Computed values

Si-substituted HfO$_2$ with the tetragonal P42/nmc structure and an Si cation fraction of 9.38%, fully relaxed Hf$_{29}$Si$_3$O$_{64}$ supercell, one special quasi-random structure; HSE06 on r2SCAN+rVV10 geometries (remark: not checked against measurements; the polar phase is strongly distorted; the tetragonal cell is distorted, and is tetragonal only on average); HOMO offset relative to the polar orthorhombic Pca2_1 phase, with levels aligned at the anions -0.08 eV; CBM relative to the polar Pca21 phase's CBM, anion-aligned -0.08 eV
B-doped monoclinic ZrO$_2$ (P21/c) with B on 6.25% of cation sites and charge-compensating vacancies on 1.56% of O sites, fully relaxed Zr$_{30}$B$_2$O$_{63}$ supercell, one special quasi-random structure; HSE06 on r2SCAN+rVV10 geometries (remark: not checked against measurements); HOMO offset relative to the polar orthorhombic Pca2_1 phase, with levels aligned at the anions -0.04 eV; CBM relative to the polar Pca21 phase's CBM, anion-aligned -0.01 eV
tetragonal (P42/nmc) Hf0.5Zr0.5O2 with La on 6.25% of the cation sites, Y on 6.25% of the cation sites and compensating vacancies on 3.12% of the O sites, stress-free, one quasi-random Hf14Zr14La2Y2O62 cell; HSE06 on r2SCAN+rVV10 geometries (remark: not checked against measurements); HOMO offset relative to the polar orthorhombic Pca2_1 phase, with levels aligned at the anions -0.10 eV; CBM relative to the polar Pca21 phase's CBM, anion-aligned 0.28 eV
P42/nmc tetragonal HfO$_2$ containing 6.25% indium and 6.25% tantalum on the metal sites, fully relaxed Hf$_{28}$In$_2$Ta$_2$O$_{64}$ supercell, one special quasi-random structure; HSE06 on r2SCAN+rVV10 geometries (remark: not checked against measurements); HOMO offset relative to the polar orthorhombic Pca2_1 phase, with levels aligned at the anions -0.10 eV; CBM relative to the polar Pca21 phase's CBM, anion-aligned -0.07 eV